Calculated properties

Q: What does r2SCAN give for a Si dangling bond (backed by two O and one Si) with Sb in place of the Si near the interface of SiO2 on Si(110) (1.4 Å into the amorphous SiO2 from interface 1) (remark: one site in one model; shallow levels aren't counted)?
A: The single stable charge state over the full range of E<sub>F</sub> in the Si gap is 0.00 e.